CCSD(T)//ωB97X-D3(BJ) gives the gas-phase dissociation Ta(NEt)Br3 → TaBr3 + NEt (remark: not checked against measurements; a ground state's spin is unsure) a bond dissociation energy at 0 K of 6.48 eV.
CCSD(T)//ωB97X-D3(BJ) predicts that the gas-phase dissociation GaMe2(SiMe3) → GaMe2 + SiMe3 (remark: not checked against measurements) has a bond dissociation energy at 0 K of 3.00 eV.
r²SCAN-D4//ωB97X-D3(BJ) predicts that the gas-phase dissociation PtCl2(tmeda) → PtCl(tmeda) + Cl (tmeda: tetramethylethylenediamine) (remark: not checked against measurements) has a bond dissociation energy at 0 K of 4.08 eV.
ωB97M-V//ωB97X-D3(BJ) gives the gas-phase dissociation MnCp(CO)(NH3) → MnCp(NH3) + CO (remark: not checked against measurements; a ground state's spin is unsure) a bond dissociation energy at 0 K of 0.61 eV.
r²SCAN-D4//ωB97X-D3(BJ) gives the gas-phase dissociation Cu(nacnac)(C2H4) → Cu(nacnac) + C2H4 (nacnac: N,N'-dimethyl-2,4-pentanediiminato) (remark: not checked against measurements) a bond dissociation energy at 0 K of 1.70 eV.
PBE0-D3(BJ)//ωB97X-D3(BJ) gives the gas-phase dissociation Mo(CO)5(SMe2) → Mo(CO)5 + Me2S (remark: not checked against measurements) a bond dissociation energy at 0 K of 1.42 eV.
r²SCAN-D4//ωB97X-D3(BJ) predicts that the gas-phase dissociation Ge(NH2)(dmamp) → Ge(NH2) + dmamp (dmamp: 1-dimethylamino-2-methyl-2-propoxo) (remark: not checked against measurements) has a bond dissociation energy at 0 K of 3.79 eV.
B2GP-PLYP-D3(BJ)//ωB97X-D3(BJ) gives the gas-phase dissociation TiCl3(Me-amd) → TiCl2(Me-amd) + Cl (Me-amd: N,N'-dimethylacetamidinato) (remark: not checked against measurements) a bond dissociation energy at 0 K of 3.55 eV.
CCSD(T)//ωB97X-D3(BJ) gives the gas-phase dissociation NbCl5(OH2) → NbCl4(OH2) + Cl (remark: not checked against measurements) a bond dissociation energy at 0 K of 2.88 eV.
CCSD(T)//ωB97X-D3(BJ) predicts that the gas-phase dissociation WCl4(OH) → WCl3(OH) + Cl (remark: not checked against measurements) has a bond dissociation energy at 0 K of 3.16 eV.
B2GP-PLYP-D3(BJ)//ωB97X-D3(BJ) predicts that the gas-phase dissociation Cu(acac)(C2Me2) → Cu(C2Me2) + acac (C2Me2: 2-butyne, acac: acetylacetonato) (remark: not checked against measurements) has a bond dissociation energy at 0 K of 4.84 eV.
ωB97M-V//ωB97X-D3(BJ) predicts that gas-phase GeCl₃(hfac) → GeCl₃ + hfac (hfac: hexafluoroacetylacetonato) (remark: not checked against measurements) has a bond dissociation energy at 0 K of 2.96 eV.
B2GP-PLYP-D3(BJ)//ωB97X-D3(BJ) gives the gas-phase dissociation Ni(CO)2(NCMe) → Ni(CO)2 + MeCN (NCMe: acetonitrile) (remark: not checked against measurements) a bond dissociation energy at 0 K of 1.14 eV.
B2GP-PLYP-D3(BJ)//ωB97X-D3(BJ) predicts that the gas-phase dissociation BBr3(NHMe2) → BBr3 + HNMe2 (remark: not checked against measurements) has a bond dissociation energy at 0 K of 1.47 eV.
r²SCAN-D4//ωB97X-D3(BJ) predicts that the gas-phase dissociation NbF4(NHtBu) → NbF4 + NHtBu (remark: not checked against measurements) has a bond dissociation energy at 0 K of 3.32 eV.
CCSD(T)//ωB97X-D3(BJ) predicts that the gas-phase dissociation HfCl2(OiPr) → HfCl(OiPr) + Cl (remark: not checked against measurements; the spin-orbit correction may lower a closed shell slightly too much) has a bond dissociation energy at 0 K of 4.98 eV.
r²SCAN-D4//ωB97X-D3(BJ) gives the gas-phase dissociation WCl5(NEt2) → WCl5 + NEt2 (remark: not checked against measurements) a bond dissociation energy at 0 K of 2.19 eV.
ωB97M-V//ωB97X-D3(BJ) predicts that the gas-phase dissociation NbF5(thf) → NbF4(thf) + F (thf: tetrahydrofuran) (remark: not checked against measurements) has a bond dissociation energy at 0 K of 5.37 eV.
CCSD(T)//ωB97X-D3(BJ) predicts that the gas-phase dissociation TeH(NEt2) → TeH + NEt2 (remark: not checked against measurements) has a bond dissociation energy at 0 K of 1.68 eV.
CCSD(T)//ωB97X-D3(BJ) predicts that the loss of NC₄H₈ from ZnCl(NC₄H₈) to give ZnCl in the gas phase (ligand: pyrrolidino) (remark: not checked against measurements) has a bond dissociation energy at 0 K of 3.08 eV.
PBE0-D3(BJ)//ωB97X-D3(BJ) gives the loss of C₂H₄ from NbCl₅(C₂H₄) to give NbCl₅ in the gas phase (remark: not checked against measurements) a bond dissociation energy at 0 K of 0.26 eV.
PBE0-D3(BJ)//ωB97X-D3(BJ) predicts that the gas-phase dissociation PMe2(NEtMe) → PMe2 + NEtMe (remark: not checked against measurements) has a bond dissociation energy at 0 K of 2.77 eV.
ωB97M-V//ωB97X-D3(BJ) gives the loss of PF₃ from Fe(CO)₃(PF₃) to give Fe(CO)₃ in the gas phase (remark: not checked against measurements; a ground state's spin is unsure) a bond dissociation energy at 0 K of 1.29 eV.
PBE0-D3(BJ)//ωB97X-D3(BJ) predicts that the gas-phase dissociation Ti(OMe)4(AsH3) → Ti(OMe)4 + AsH3 (remark: not checked against measurements) has a bond dissociation energy at 0 K of 0.12 eV.
CCSD(T)//ωB97X-D3(BJ) gives the gas-phase dissociation BCl2(OPh) → BCl2 + OPh (remark: not checked against measurements) a bond dissociation energy at 0 K of 5.00 eV.
ωB97M-V//ωB97X-D3(BJ) gives the gas-phase dissociation Hf(NMe2)3(NSi2H6) → Hf(NMe2)2(NSi2H6) + NMe2 (remark: not checked against measurements) a bond dissociation energy at 0 K of 4.19 eV.
PBE0-D3(BJ)//ωB97X-D3(BJ) predicts that the gas-phase dissociation Hf(OMe)4(OMe2) → Hf(OMe)4 + Me2O (remark: not checked against measurements) has a bond dissociation energy at 0 K of 0.40 eV.
B2GP-PLYP-D3(BJ)//ωB97X-D3(BJ) predicts that the gas-phase dissociation Hf(CF3)(NMe2)3 → Hf(CF3)(NMe2)2 + NMe2 (remark: not checked against measurements) has a bond dissociation energy at 0 K of 4.47 eV.
B2GP-PLYP-D3(BJ)//ωB97X-D3(BJ) predicts that the gas-phase dissociation Hf(OMe)4(thf) → Hf(OMe)3(thf) + OCH3 (thf: tetrahydrofuran) (remark: not checked against measurements) has a bond dissociation energy at 0 K of 5.18 eV.
r²SCAN-D4//ωB97X-D3(BJ) predicts that the gas-phase dissociation V(SiMe3)Cl3 → V(SiMe3)Cl2 + Cl (remark: not checked against measurements) has a bond dissociation energy at 0 K of 3.93 eV.
CCSD(T)//ωB97X-D3(BJ) predicts that the loss of NH₃ from Mo(CO)₃(NH₃) to give Mo(CO)₃ in the gas phase (remark: not checked against measurements) has a bond dissociation energy at 0 K of 1.33 eV.